Simulation summary

compound	space group	system	functional	remark	result
hexagonal BN	-	Mg_B-N_B pair, at the measured lattice, charge +2, spin 1/2, about C1 symmetry, nucleus: N with 3 N at 1.27 to 1.36 Å, part of the defect, 4.04 Å from the atom with the most spin	r2SCAN on HSE06 geometries	-	CQ(¹⁴N) 1.20 MHz; integrated spin magnetization in the atom's Voronoi volume -0.004 electrons
hexagonal La2O3	P-3m1	point defect Ni_La, spin-polarized, total moment 1 μB at charge state -2 and 0 μB at charge state -3	r²SCAN	it has rearranged away from the named sites; the carrier changes its orbital on the way; such barriers missed their lab check, and real ones can be far lower	Eb,n (classical, CC diagram, q = -2 before capture) 0.06 eV; Marcus barrier height for electron trapping at the defect with charge -2 0.03 eV
diamond-cubic Ge	Fd-3m	S on Ge's site next to Si on Ge's site, at the measured lattice, charge +1, spin 1/2, about Cs symmetry, nucleus: Ge with 4 Ge at 2.44 to 2.45 Å, 3.92 Å from the atom with the most spin	PBEsol on HSE06 geometries	the isotropic part lacks core polarization	isotropic component of the germanium-73 hyperfine tensor -13.3 MHz; ⁷³Ge anisotropic hf coupling A_aniso (A∥ = A_iso + 2A_aniso) -1.00 MHz
α-cristobalite SiO2(101) with 4.9 single silanols per nm²	-	band of the bend of OH bonded to Si (mixed with the Si-O stretch of OH bonded to Si; motion of the slab's own bonds; 3 modes per cell) at the reacting site after the step O-H* + HfI4 → O-HfI3* + HI, 1.6 nm² cell	r2SCAN+rVV10	the product may have lower forms; less sure, as it couples to atoms that were held	portion of the band attributable to the stated motion 65 %
tetragonal TiBaO3	P4mm	point defect C_i, using elemental reference phases for the atomic chemical potentials	HSE	the perfect host is probably unstable at 0 K; a lower state may be missing; not checked against measurements	E_form (EF at midgap) 0.63 eV
adlayer of EtCp on Al-terminated Ni2Al3(10-11)	-	1.21 nm² of surface per periodic cell	rev-vdW-DF2	-	work function for an areal density of 3.3 adsorbates per nm² 3.72 eV; mean net charge per adsorbate from Bader analysis, coverage 3.3 per nm² -1.03 e; work function for an areal density of 4.1 adsorbates per nm² 4.18 eV; mean net charge per adsorbate from Bader analysis, coverage 4.1 per nm² -0.70 e
thermal ALD of NiSi on Ni/Si-terminated NiSi(010) (axes b < a < c) from Ni(CH2CHCH2)2, then SiH4, then H2	-	doses: 10 Pa for 2 s then 100 Pa for 10 s then 100 Pa for 10 s, with 5 s purges	a mean-field microkinetic model on optB88-vdW//rev-vdW-DF2 (worse than guessing on published processes)	this model missed its lab check; growth from the precursor alone may be false; the precursor already loosens a ligand as it lands; the model has no sink for the precursor's carbon, so any that stays limits growth; saturation is unsure, as dense layers rebuild the surface; self-limited growth, off the film's composition, with solid SiC favoured; not yet steady	net Ni atom uptake per ALD cycle at 100 °C 5.4 atoms/nm²; net Si atom uptake per ALD cycle at 100 °C 11 atoms/nm²
the aqueous conversion of [RuO2(C6H6O7)(H2O)] (trigonal bipyramidal, triplet, ligand bound by 1 alcohol O and 1 carboxyl O, protonated at carboxyl O ×2) to [RuO2(C6H6O7)(H2O)2] (octahedral, triplet, ligand bound by 1 alcohol O and 1 carboxyl O, protonated at carboxyl O ×2)	-	balanced by liquid water; ligand, in any protonation state: citrate	ωB97M-V/SMD//B3LYP-D4 with no outer waters	not checked against measurements	standard free energy change ΔG° at 25 °C 26.6 kJ/mol
hydroxylated monoclinic HfO2(001), with 7.6 bridging OH per nm²	-	Hf atom (in Cl2Hf; bonded to 2 Cl, and to 3 O of the surface) of the adsorbed product of the step O-H* + O-HfCl3* → (O)2HfCl2* + HCl (earlier: HfCl4 binds at O-H and loses Cl as HCl), coverage 0.95 per nm²	PBEsol ΔSCF on r2SCAN+rVV10 geometries	not checked against measurements; the product may have lower forms; less sure for a transition metal in a compound	Hf 4f7/2 BE shift from Hf with 4 bonded Cl neighbors in HfCl4 vapor -2.63 eV
a single Hf adatom at a close-packed step of Mo(110)	-	-	r2SCAN+rVV10	the slab's magnetism may be an artefact	nearest-neighbor Mo distance at the step foot 2.67 Å; Bader charge at the step's foot 0.82 e; magnitude of the Hirshfeld-partitioned spin moment at the step foot 0.01 μ_B
InP (F-43m) with Hg on 3.12% of the In sites (6.1×10²⁰ cm⁻³)	-	periodic array of neutral dopants, at the undoped r2SCAN+rVV10 lattice, no spin-orbit coupling	TASK on r2SCAN geometries	not checked against measurements	Fermi energy below the valence band edge for jellium doping of the pure host to the same hole density 0.182 eV
cyclo[C(O)CCH2CH2CHCCH2CH2] adsorbed on Pt(111)	-	-	rev-vdW-DF2	this method missed its lab check	energy of formation from H2O(g), CH4(g) and H2(g) 7.66 eV
wurtzite AlN	-	point defect N_i, spin-polarized, total moment 1 μB at charge state 0 and 0 μB at charge state -1	r²SCAN	such barriers missed their lab check, and real ones can be far lower	classical activation energy for hole capture at charge -1, from the CC diagram 0.58 eV; activation barrier for capture of a hole at charge -1, Marcus model 0.18 eV
cubic diamond (C)	-	O_C-S_C pair, charge +1, spin 1/2, about Cs symmetry, nucleus: O with 2 C at 1.39 Å, part of the defect, 2.02 Å from the atom with the most spin	PBEsol on HSE06 geometries	-	isotropic part of the ¹⁷O hyperfine tensor -148 MHz; anisotropic ¹⁷O hyperfine coupling constant b (A∥ = a + 2b) -12.3 MHz; ¹⁷O CQ -12.6 MHz; integrated spin magnetization in the atom's Voronoi volume 0.091 electrons
SiO2/Si(110) stack	-	interstitial H (charge +1; 0.1 Å into the amorphous SiO2 from the interface; nearest its centre are H at 0.0 Å, Si at 1.5 Å and O at 2.3 Å) in a stack	PBEsol on HSE06 geometries	atoms' shifts narrowly missed their lab check; one small model of the interface	change in initial-state O 1s binding energy caused by the defect at one atom 3.2 Å from its centre 0.86 eV; change in initial-state Si 2p binding energy caused by the defect at one atom 3.2 Å from its centre 0.29 eV; initial-state O 1s core-level shift (CLS) in binding energy due to the defect for a single atom at 3.3 Å from its centre (lower in value of 2 inequivalent sites there) 0.28 eV; defect-induced O 1s BE shift without final-state effects (one atom 3.3 Å from the defect center, higher signed value of the 2 site types there) 0.35 eV; change in initial-state Si 2p binding energy caused by the defect at one atom 3.3 Å from its centre 0.24 eV; change in initial-state Si 2p binding energy caused by the defect at one atom 3.4 Å from its centre 0.27 eV
amorphous oxide of Ga and Zn in the atomic ratio 2:1	-	Zn atom (neighbours O at 1.97, 2.00 and 2.02 Å; H at 1.69 Å; nearest metal Zn at 2.91 Å; 1.69 Å from the defect) at an O vacancy holding one H (charge -1; as H on metal; the missing O was bonded to 2 Ga and 2 Zn; nearest metals Ga at 1.8 Å, Zn at 2.1 Å, Zn at 2.1 Å, Ga at 2.4 Å and Ga at 3.3 Å)	HSE06 on r2SCAN geometries	such values missed their lab check; a learned potential made the glass; metals trap two of the electrons; includes a lasting rearrangement of the glass	C_Q (e²qQ/h) of ⁶⁷Zn -16.4 MHz; electric-field-gradient (EFG) asymmetry η 0.63
bare β-Si3N4(0001)	-	O atom (bonded to C, and to Si of the surface) of intact adsorbed HCOOH, coverage 0.67 per nm²	r2SCAN on r2SCAN+rVV10 geometries	the surface is metastable, as it has a lower form; at best metastable, as a reacted form is lower	Bader charge on O in the ground state -1.40 e; atoms-in-molecules (AIM) charge on O with the core vacancy present and its charge counted -0.79 e; Bader electrons gained by the adsorbate upon core-hole creation (overestimates the charge transfer) 0.33
interstitial O in amorphous In-Ga oxide (In:Ga = 1:5)	-	at a site where it rests at charge 0 as a peroxide ion, with O bonded to Ga at 2.00 Å, Ga at 2.09 Å, and O bonded to Ga at 1.87 Å, Ga at 1.99 Å	HISS	a learned potential made the glass; not checked against measurements, and a related check on crystals missed; a single hole may be bound too weakly; one site in one model; includes a lasting rearrangement of the glass	E_CBM - E(-/0) 1.08 eV; E(-/0) - E_VBM 3.10 eV
O-doped SiGe (F-43m, 7.3×10²⁰ cm⁻³, 3.12% of Si sites substituted)	-	long-range-ordered alloy, periodic impurities in the neutral charge state, lattice vectors from r2SCAN before doping, defect point group 3m, SOC off	TASK on r2SCAN geometries	not checked against measurements; another form is close in energy, and other methods may prefer it	Ev(doped) − Ev(undoped) for the lowest sublevel of the split edge -0.119 eV; spectral weight (SW) of the lowest of the levels split from the top of the valence band 82 %; doping-induced shift of the second-lowest VBM-derived level 0.765 eV; share of the valence-band-edge spectral weight in the second-lowest split level 8 %
amorphous In-Ga-Zn-O (In:Ga:Zn = 1:2:1)	-	H atom (neighbours In at 1.70 Å (which has 5 O); nearest O at 2.17 and 2.64 Å) at interstitial H (charge -1; as H on metal; nearest metals In at 1.7 Å, Ga at 2.5 Å, Ga at 3.1 Å, Ga at 3.1 Å and In at 3.2 Å)	LAK on r2SCAN geometries	such values missed their lab check, which had only other elements; a learned potential made the glass; usually not the lowest form at this charge	²H quadrupole coupling C_Q (eQV_zz/h) 0.069 MHz; electric-field-gradient (EFG) asymmetry η 0.09
the reaction SiI3OCH(CH3)2* → CH3CH(CH3)O* + SiI3* on Si/Ti-terminated C54-TiSi2(131) (axes a < b < c)	-	-	RPBE//rev-vdW-DF2	not checked against measurements; an adsorbate has partly split	ΔE_rxn (species adsorbed separately) -1.30 eV
amorphous Al2O3 with 7.2 F per nm²	-	surface Al atom (bonded to 4 O and F; 6.3 Å below the adsorbate-free surface's top heavy atom) beside intact adsorbed MgCp2, coverage 0.90 per nm²	PBEsol ΔSCF on r2SCAN+rVV10 geometries	its lab check passed, but had no case like this; one small patch, and a learned potential made the glass; the surface is metastable, as it has a lower form; partly dissociated, with a bond stretched by over 18%; its calibration, in a metal, may not carry over; a bond of the surface opens	Al 2p3/2 binding energy (referenced to the vacuum level of the adsorbate-free surface, calibrated to one measured line) 80.47 eV
amorphous oxide of In and Zn in the atomic ratio 2:1	-	In atom (bonded to 6 O; 3.32 Å from the defect) at interstitial H (charge -1; as H on metal; nearest metals Zn at 1.7 Å, In at 1.9 Å, In at 2.7 Å, In at 3.1 Å and In at 3.2 Å)	r²SCAN	not checked against measurements; a learned potential made the glass; usually not the lowest form at this charge; without the cell's charged background, about 0.2 eV higher per unit of positive charge; with the core hole its sign may differ	initial-state In 1s binding energy relative to the average for indium in the defect-free film -0.01 eV; initial-state ΔBE(In 1s) vs. the same atom without the defect -0.19 eV
amorphous oxide of Ga and Zn in the atomic ratio 5:1	-	H atom (neighbours Ga at 1.56 Å (which has 3 O), Zn at 2.11 Å (4 O); nearest O at 2.54 and 2.69 Å) at an O vacancy holding one H (charge +1; as H on metal; the missing O was bonded to 2 Ga and 1 Zn; nearest metals Ga at 1.6 Å, Zn at 2.3 Å, Ga at 2.8 Å, Ga at 2.8 Å and Ga at 3.2 Å)	LAK on r2SCAN geometries	such values missed their lab check, which had only other elements; a learned potential made the glass	²H quadrupole coupling C_Q (eQV_zz/h) 0.081 MHz; electric-field-gradient (EFG) asymmetry η 0.11